1. Zr2Cr2Ge2C (C2/m): r²SCAN mean Bader basin volume (Zr) 14.2 Å³, mean Bader basin volume (Cr) 11.6 Å³, mean Bader basin volume (Ge) 20.8 Å³, mean Bader basin volume (C) 13.4 Å³
2. LiAgIrF6 (C2/c, No. 15): r²SCAN mean Bader basin volume (Li) 3.0 Å³, mean Bader basin volume (Ag) 19.5 Å³, mean Bader basin volume (Ir) 12.5 Å³, mean Bader basin volume (F) 14.4 Å³
3. V(OH)3 (P-1, No. 2): r2SCAN+U mean Bader basin volume (V) 8.1 Å³, mean Bader basin volume (O) 13.7 Å³, mean Bader basin volume (H) 1.6 Å³
4. LiTlY2S4 (Cmcm, No. 63): r²SCAN mean Bader basin volume (Li) 3.2 Å³, mean Bader basin volume (Tl) 29.8 Å³, mean Bader basin volume (Y) 14.7 Å³, mean Bader basin volume (S) 31.5 Å³
5. Heusler ScPd2Pb: r²SCAN mean Bader basin volume (Sc) 10.9 Å³, mean Bader basin volume (Pd) 20.3 Å³, mean Bader basin volume (Pb) 21.5 Å³
6. MgHfPt4Zn2 (P4/mmm, No. 123): r²SCAN mean Bader basin volume (Mg) 5.0 Å³, mean Bader basin volume (Hf) 11.7 Å³, mean Bader basin volume (Pt) 21.3 Å³, mean Bader basin volume (Zn) 11.3 Å³
7. Ca2RuSn2 (C2/m, No. 12): r²SCAN mean Bader basin volume (Ca) 15.5 Å³, mean Bader basin volume (Ru) 26.6 Å³, mean Bader basin volume (Sn) 35.5 Å³
8. La8Ga2Ti2O19 (Pm, No. 6): r²SCAN mean Bader basin volume (La) 19.0 Å³, mean Bader basin volume (Ga) 11.3 Å³, mean Bader basin volume (Ti) 7.8 Å³, mean Bader basin volume (O) 16.0 Å³
9. Sc4SnAsSe2 (P2/m, No. 10): r²SCAN mean Bader basin volume (Sc) 11.7 Å³, mean Bader basin volume (Sn) 35.0 Å³, mean Bader basin volume (As) 31.2 Å³, mean Bader basin volume (Se) 30.7 Å³
10. YbAuZn (Pnma, No. 62): r²SCAN mean Bader basin volume (Yb) 16.5 Å³, mean Bader basin volume (Au) 27.9 Å³, mean Bader basin volume (Zn) 16.6 Å³
11. Tl3Cu3Ta2S8 (C2, No. 5): r2SCAN+rVV10 mean Bader basin volume (Tl) 31.1 Å³, mean Bader basin volume (Cu) 13.4 Å³, mean Bader basin volume (Ta) 13.5 Å³, mean Bader basin volume (S) 27.6 Å³
12. Sc3RuC3 (Cmcm): r²SCAN mean Bader basin volume (Sc) 10.1 Å³, mean Bader basin volume (Ru) 20.7 Å³, mean Bader basin volume (C) 14.6 Å³
13. Y6AgTe3Se2 (C2/m, No. 12): r2SCAN+rVV10 mean Bader basin volume (Ag) 36.8 Å³, mean Bader basin volume (Y) 16.8 Å³, mean Bader basin volume (Te) 39.8 Å³, mean Bader basin volume (Se) 32.4 Å³
14. Hf6FeCo5 (Immm): r²SCAN mean Bader basin volume (Hf) 14.1 Å³, mean Bader basin volume (Fe) 17.6 Å³, mean Bader basin volume (Co) 17.6 Å³
15. C13H13ClN2O2 (P2_1, No. 4): r2SCAN+rVV10 mean Bader basin volume (C) 9.7 Å³, mean Bader basin volume (H) 5.4 Å³, mean Bader basin volume (O) 16.8 Å³, mean Bader basin volume (N) 15.5 Å³, mean Bader basin volume (Cl) 30.9 Å³
16. K2PdH4 (I4/mmm, No. 139): r²SCAN mean Bader basin volume (K) 22.8 Å³, mean Bader basin volume (Pd) 28.6 Å³, mean Bader basin volume (H) 12.2 Å³
17. Y2Hf5Ir3 (Cmc2_1, No. 36): r²SCAN mean Bader basin volume (Y) 16.3 Å³, mean Bader basin volume (Hf) 17.0 Å³, mean Bader basin volume (Ir) 32.5 Å³
18. Ba5Co5O13Cl (C2/m, No. 12): r2SCAN+U mean Bader basin volume (Ba) 22.2 Å³, mean Bader basin volume (Co) 7.8 Å³, mean Bader basin volume (Cl) 27.2 Å³, mean Bader basin volume (O) 12.7 Å³
19. ZnMnCr4Se8 (F-43m, No. 216): r²SCAN mean Bader basin volume (Zn) 15.2 Å³, mean Bader basin volume (Mn) 15.1 Å³, mean Bader basin volume (Cr) 10.8 Å³, mean Bader basin volume (Se) 28.0 Å³
20. Rb2Pu3O8(SeO3)2 (P-1): r2SCAN+U mean Bader basin volume (Rb) 26.8 Å³, mean Bader basin volume (Pu) 14.0 Å³, mean Bader basin volume (Se) 18.7 Å³, mean Bader basin volume (O) 16.1 Å³
21. SrGeO4H2 (I-42d): r²SCAN mean Bader basin volume (Sr) 16.7 Å³, mean Bader basin volume (Ge) 8.0 Å³, mean Bader basin volume (O) 15.8 Å³, mean Bader basin volume (H) 1.2 Å³
22. YCuSi3 (P2/m, No. 10): r²SCAN mean Bader basin volume (Y) 15.0 Å³, mean Bader basin volume (Cu) 14.7 Å³, mean Bader basin volume (Si) 18.4 Å³
23. Ac2SiBr2 (P-3m1, No. 164): r2SCAN+rVV10 mean Bader basin volume (Ac) 27.9 Å³, mean Bader basin volume (Si) 41.2 Å³, mean Bader basin volume (Br) 40.8 Å³
24. Sb2Te2Se (Pnma, No. 62): r2SCAN+rVV10 mean Bader basin volume (Sb) 26.9 Å³, mean Bader basin volume (Te) 41.2 Å³, mean Bader basin volume (Se) 34.8 Å³
25. C3H7NO5 (P2_1/c, No. 14): r2SCAN+rVV10 mean Bader basin volume (C) 5.2 Å³, mean Bader basin volume (H) 2.7 Å³, mean Bader basin volume (O) 15.9 Å³, mean Bader basin volume (N) 15.9 Å³
26. MgIn6Cl8 (R-3): r2SCAN+rVV10 mean Bader basin volume (Mg) 5.4 Å³, mean Bader basin volume (In) 31.2 Å³, mean Bader basin volume (Cl) 29.1 Å³
27. C22H14O (P-1, No. 2): r2SCAN+rVV10 mean Bader basin volume (C) 10.8 Å³, mean Bader basin volume (H) 7.0 Å³, mean Bader basin volume (O) 14.3 Å³
28. KPO3 (P2_1/c, No. 14): r²SCAN mean Bader basin volume (K) 20.3 Å³, mean Bader basin volume (P) 3.0 Å³, mean Bader basin volume (O) 18.2 Å³
29. Hg2SiF5 (Cm): r2SCAN+rVV10 mean Bader basin volume (Hg) 27.5 Å³, mean Bader basin volume (Si) 2.5 Å³, mean Bader basin volume (F) 15.7 Å³
30. Hf2CuSi2 (C2/m, No. 12): r²SCAN mean Bader basin volume (Hf) 14.5 Å³, mean Bader basin volume (Cu) 13.9 Å³, mean Bader basin volume (Si) 18.0 Å³
31. C12H9BrN2 (P-1, No. 2): r2SCAN+rVV10 mean Bader basin volume (C) 10.2 Å³, mean Bader basin volume (H) 5.9 Å³, mean Bader basin volume (N) 14.3 Å³, mean Bader basin volume (Br) 43.4 Å³
32. Cu2V7S12 (P-1, No. 2): r²SCAN mean Bader basin volume (Cu) 10.9 Å³, mean Bader basin volume (V) 9.5 Å³, mean Bader basin volume (S) 21.6 Å³